Computed values

Task: estimate the PBEsol ΔSCF on r2SCAN+rVV10 geometries result for a surface Co atom (bonded to 9 Co, and to C of the adsorbate; 0.1 Å above the adsorbate-free surface's top heavy atom; one of 3 alike) beside reacted SiMe3(NHSiMe3) (split into C5H16NSi2 (on Co) and CH3 (on Co)) on pristine Co(0001) (surface concentration Γ = 0.68 nm⁻²) (remark: its lab check passed, but had no case like this; its calibration, in a metal, may not carry over; other products may be lower; about the mean of a spin-split line).
Answer: EB(Co 2p3/2) (EF = 0, calibrated to one experimental line) 778.21 eV

Q: What does r2SCAN ΔSCF on r2SCAN+rVV10 geometries give for a Co atom (in CoHS; bonded to S, and to 2 O of the surface) of the adsorbed product of the step O-Co(C5H5)* + H2S → O-Co(SH)* + CpH (earlier: CoCp2 binds at O-H and loses Cp as CpH) on hydroxylated α-cristobalite SiO₂(101) (single silanols, 4.9 OH/nm²) (surface concentration Γ = 0.61 nm⁻²) (remark: its lab check passed, but had no case like this; its calibration, in a metal, may not carry over; the product may have lower forms; less sure, as electrons probably drifted into a level that the hole pulls down; about the mean of a spin-split line; functionals disagree widely; less sure for a transition metal in a compound)?
A: The EB(Co 2p3/2) (adsorbate-free surface E_vac = 0, calibrated to one experimental line) is 787.10 eV.

Task: estimate the PBEsol ΔSCF on r2SCAN+rVV10 geometries result for a Co atom (in C12H9Co2O6; bonded to 5 C and Co; one of 2 alike) of reacted dicobalt hexacarbonyl tert-butylacetylene (split into C12H9Co2O6 (on N and Si) and H (on N)) on bare (0001) face of beta-Si₃N₄ (surface concentration Γ = 0.67 nm⁻²) (remark: its lab check passed, but had no case like this; the surface is metastable, as it has a lower form; its calibration, in a metal, may not carry over; other products may be lower; less sure for a transition metal in a compound).
Answer: EB(Co 2p3/2) (adsorbate-free surface E_vac = 0, calibrated to one experimental line) 785.88 eV